We ran ωB97X-D3(BJ) on the activated complex in the gas-phase protolytic reaction between SiHCl2OCH3 and CH3OH that yields SiHCl(OCH3)2 and HCl (reaction path with 2S+1 = 1) and found that its r(Si–Cl) for the bond being broken is 2.54 Å, its order of the breaking silicon-chlorine bond from Mayer analysis is 0.54, its r(H–O) for the bond being broken is 1.03 Å, its order of the breaking hydrogen-oxygen bond from Mayer analysis is 0.73, its Si-O distance (forming bond) is 1.80 Å and its Mayer bond order between the bond-forming Si and O atoms is 0.76.
When the reactant complex of the gas-phase oxidative addition Ir(Me-amd)(CO)2 + SiH2Cl2 → Ir(Me-amd)(SiH2Cl)Cl(CO)2 (singlet; Me-amd: N,N'-dimethylacetamidinate) is calculated with ωB97X-D3(BJ), the Si-Cl internuclear distance for the bond broken in going from reactants to products is 2.06 Å, the Mayer bond order for the silicon–chlorine bond that undergoes cleavage in the reaction is 1.11, the Ir–Si distance (bond formed in the reaction) is 3.64 Å, the Mayer bond order of the Ir–Si bond formed in the reaction is 0.04, the Ir–Cl distance (bond formed in the reaction) is 4.93 Å and the Mayer bond order of the Ir–Cl bond formed in the reaction is 0.00.